First-principles data

NaCuC2 [P4/mmm] (+0.5% uniaxial strain parallel to [100]) was studied in DFT (PBEsol), where its lowest zone-center optical phonon frequency (negative if imaginary) equals 93.25 cm^-1. Ba2SrCl6 [P-62m] (+1.5% shear strain between [1-100] and [0001]) was studied in r2SCAN meta-GGA, where its lowest zone-center optical phonon frequency (negative if imaginary) equals 54.57 cm^-1, its average high-frequency dielectric constant equals 3.099 and its n_∞ (orientational average) equals 1.760. Within HSE06 hybrid DFT, LaIrZn [P-6m2] is found to have a lowest zone-center optical phonon frequency (negative if imaginary) of 61.72 cm^-1. Within BEEF-vdW, Sr2AlNbO6 [I4/m] (remark: doubtful) is found to have a lowest zone-center optical phonon frequency (negative if imaginary) of 33.56 cm^-1. Within DFT-LDA, F [P21/c] is found to have a lowest zone-center optical phonon frequency (negative if imaginary) of 108.2 cm^-1. Within DFT (PBEsol), MoAlSb [I4mm] is found to have a lowest zone-center optical phonon frequency (negative if imaginary) of 185.3 cm^-1. Zr4Ta3TiGe4 [I-42m] was studied in PET-MAD-S 1.6 (machine-learned potential), where its lowest zone-center optical phonon frequency (negative if imaginary) equals 55.85 cm^-1. Within r2SCAN meta-GGA, CsK2I3 [P-3m1] is found to have a lowest zone-center optical phonon frequency (negative if imaginary) of 38.40 cm^-1. NaIF6 [R-3] was studied in DFT (PBEsol), where its lowest zone-center optical phonon frequency (negative if imaginary) equals -86.91 cm^-1, its average high-frequency dielectric constant equals 2.460, its n_∞ (orientational average) equals 1.569 and its optical birefringence (extraordinary minus ordinary) equals 0.040. Within GFN1-xTB (tight binding), Si3C [P-3m1] is found to have a lowest zone-center optical phonon frequency (negative if imaginary) of 58.23 cm^-1. Within DFT (PBEsol), CaZrBi2 [R-3m] (-2.4% uniaxial strain parallel to [1-100]) is found to have a lowest zone-center optical phonon frequency (negative if imaginary) of 85.56 cm^-1. CuC2N3 [Cmcm] (+1% biaxial strain in the (010) plane) was studied in DFT-LDA (remark: doubtful: it relaxed to a cell whose proportions differ from the given one's by over 8%), where its lowest zone-center optical phonon frequency (negative if imaginary) equals 13.64 cm^-1.